First-principles data

Q: What does the study of a defect (r2SCAN, against HSE06's band edges, with one trapped carrier's self-interaction removed) give for Zn on Ga's site in orthorhombic LaGaO3 in Pnma?
A: The ΔEf of the defect at midgap under optimal growth conditions for its formation is -0.14 eV.

Task: estimate the the study of a defect (r2SCAN, against HSE06's band edges, with one trapped carrier's self-interaction removed) result for beryllium on the aluminum site (Be_Al) in LiAlTe2 in I-42d.
Answer: ΔEf of the defect at midgap under optimal growth conditions for its formation 0.01 eV

Task: estimate the the study of a defect (r2SCAN, against HSE06's band edges, with one trapped carrier's self-interaction removed) result for phosphorus on the sulfur site (P_S) in K2PdSi5S12 in P4/n.
Answer: ΔEf of the defect at midgap under optimal growth conditions for its formation 1.66 eV and acceptor-related photoluminescence band maximum ħω_max 1.61 eV

Q: What does the study of a defect (r2SCAN, against HSE06's band edges) give for a hydrogen interstitial (H_i) in YCu2ScTe2Se2 in P21/m?
A: The ΔEf of the defect at midgap under optimal growth conditions for its formation is 1.58 eV.

Q: What does the study of a defect (r2SCAN, against HSE06's band edges) give for germanium on the thallium site (Ge_Tl) in Mg2TlSn2As5 in P1?
A: The ΔEf of the defect at midgap under optimal growth conditions for its formation is -0.89 eV.

Task: estimate the the study of a defect (r2SCAN+rVV10, against HSE06's band edges) result for a hydrogen interstitial (H_i) in LiMg2AgAs2 in I-42d.
Answer: ΔEf of the defect at midgap under optimal growth conditions for its formation 2.00 eV

Q: What does the study of a defect (r2SCAN, against HSE06's band edges, with one trapped carrier's self-interaction removed) give for antimony on the tellurium site (Sb_Te) in Be7H4Te5 in P1?
A: The ΔEf of the defect at midgap under optimal growth conditions for its formation is 0.21 eV.

Q: What does the study of a defect (r2SCAN, against HSE06's band edges) give for a copper interstitial (Cu_i) in ZnAl3GeN5 in Cm?
A: The ΔEf of the defect at midgap under optimal growth conditions for its formation is 4.09 eV and the formation energy of the interstitial with the Fermi level at midgap, referenced to the pure element is 3.71 eV.

Q: What does the study of a defect (r2SCAN, against HSE06's band edges, with one trapped carrier's self-interaction removed) give for aluminum on the silicon site (Al_Si) in AgInSiSe4 in I-4?
A: The ΔEf of the defect at midgap under optimal growth conditions for its formation is 0.13 eV.

Task: estimate the the study of a defect (r2SCAN, against HSE06's band edges) result for a hydrogen interstitial (H_i) in orthorhombic Y2Mo3O12 in Pbcn.
Answer: ΔEf of the defect at midgap under optimal growth conditions for its formation 0.35 eV

Task: estimate the the study of a defect (r2SCAN, against HSE06's band edges, with one trapped carrier's self-interaction removed) result for magnesium on the gallium site (Mg_Ga) in Zn3Ga4Ge3N10 in P1.
Answer: ΔEf of the defect at midgap under optimal growth conditions for its formation 1.13 eV

Task: estimate the the study of a defect (r2SCAN, against HSE06's band edges) result for beryllium on the boron site (Be_B) in B2CS in I-42d.
Answer: ΔEf of the defect at midgap under optimal growth conditions for its formation 1.91 eV

Task: estimate the the study of a defect (r2SCAN, against HSE06's band edges, with one trapped carrier's self-interaction removed) result for silicon on the phosphorus site (Si_P) in InAl3P4 in P63mc.
Answer: ΔEf of the defect at midgap under optimal growth conditions for its formation 1.42 eV

Q: What does the study of a defect (r2SCAN, against HSE06's band edges) give for a copper interstitial (Cu_i) in CaYAlTiO6 in P21?
A: The ΔEf of the defect at midgap under optimal growth conditions for its formation is 3.68 eV and the Cu_i formation energy (EF at midgap, elemental Cu reference) is 3.68 eV.

Task: estimate the the study of a defect (r2SCAN, against HSE06's band edges, with one trapped carrier's self-interaction removed) result for a sodium interstitial (Na_i) in coesite (SiO2).
Answer: ΔEf of the defect at midgap under optimal growth conditions for its formation 0.99 eV and Na_i formation energy (EF at midgap, elemental Na reference) -0.01 eV

Task: estimate the the study of a defect (r2SCAN+rVV10, against HSE06's band edges) result for Ca on K's site in Cs6K2Au5Br3 in P4/mmm.
Answer: ΔEf of the defect at midgap under optimal growth conditions for its formation 0.07 eV

Q: What does the study of a defect (r2SCAN+rVV10, against HSE06's band edges) give for a hydrogen interstitial (H_i) in CdZnTe2 in Pna21?
A: The ΔEf of the defect at midgap under optimal growth conditions for its formation is 2.14 eV.

Task: estimate the the study of a defect (r2SCAN+rVV10, against HSE06's band edges) result for a hydrogen interstitial (H_i) in Zr2O2SeS in P4/nmm.
Answer: ΔEf of the defect at midgap under optimal growth conditions for its formation 2.05 eV

Task: estimate the the study of a defect (r2SCAN, against HSE06's band edges, with one trapped carrier's self-interaction removed) result for phosphorus on the sulfur site (P_S) in Tl2CdSiS4 in I-42m.
Answer: ΔEf of the defect at midgap under optimal growth conditions for its formation 1.26 eV

Q: What does the study of a defect (r2SCAN+rVV10, against HSE06's band edges) give for copper on the germanium site (Cu_Ge) in GeMo2Te4Cl2 in P-3m1?
A: The ΔEf of the defect at midgap under optimal growth conditions for its formation is -1.61 eV.

Q: What does the study of a defect (r2SCAN+rVV10, against HSE06's band edges) give for a hydrogen interstitial (H_i) in In2Ga4Al2SbAs7 in Pm?
A: The ΔEf of the defect at midgap under optimal growth conditions for its formation is 1.92 eV.

Task: estimate the the study of a defect (r2SCAN+rVV10, against HSE06's band edges) result for interstitial H in HgZn2BeTe4 in I-42m.
Answer: ΔEf of the defect at midgap under optimal growth conditions for its formation 2.04 eV

Q: What does the study of a defect (r2SCAN, against HSE06's band edges) give for phosphorus on the sulfur site (P_S) in AgGaSeS in Cc?
A: The ΔEf of the defect at midgap under optimal growth conditions for its formation is 0.88 eV.

Task: estimate the the study of a defect (r2SCAN+rVV10, against HSE06's band edges) result for a hydrogen interstitial (H_i) in Pb3Ir2Te3 in R-3.
Answer: ΔEf of the defect at midgap under optimal growth conditions for its formation 1.29 eV

Task: estimate the the study of a defect (r2SCAN, against HSE06's band edges) result for P on S's site in NaLi2AlS3 in Pnma.
Answer: ΔEf of the defect at midgap under optimal growth conditions for its formation 0.98 eV

Q: What does the study of a defect (r2SCAN, against HSE06's band edges) give for iron on the gallium site (Fe_Ga) in CuZnGa2Si3BN8 in Pc?
A: The ΔEf of the defect at midgap under optimal growth conditions for its formation is 0.13 eV.

Task: estimate the the study of a defect (r2SCAN+rVV10, against HSE06's band edges, with one trapped carrier's self-interaction removed) result for phosphorus on the sulfur site (P_S) in ZnS in P42/mnm.
Answer: ΔEf of the defect at midgap under optimal growth conditions for its formation 0.69 eV

Task: estimate the the study of a defect (r2SCAN, against HSE06's band edges) result for interstitial H in Ba3Sr9Bi4I6Br6 in P4/mmm.
Answer: ΔEf of the defect at midgap under optimal growth conditions for its formation 1.07 eV

Q: What does the study of a defect (r2SCAN, against HSE06's band edges) give for scandium on the silicon site (Sc_Si) in Al7Si16BC16N8 in P3m1?
A: The ΔEf of the defect at midgap under optimal growth conditions for its formation is 3.05 eV.

Q: What does the study of a defect (r2SCAN, against HSE06's band edges) give for phosphorus on the sulfur site (P_S) in LuAgS2 in P3m1?
A: The ΔEf of the defect at midgap under optimal growth conditions for its formation is 1.58 eV.

Q: What does the study of a defect (r2SCAN, against HSE06's band edges) give for nitrogen on the oxygen site (N_O) in CsVO2(SO4) in Pbcm?
A: The ΔEf of the defect at midgap under optimal growth conditions for its formation is 3.58 eV.

Task: estimate the the study of a defect (r2SCAN+rVV10, against HSE06's band edges) result for Li on Zn's site in Zn3Se2S in P3m1.
Answer: ΔEf of the defect at midgap under optimal growth conditions for its formation -0.30 eV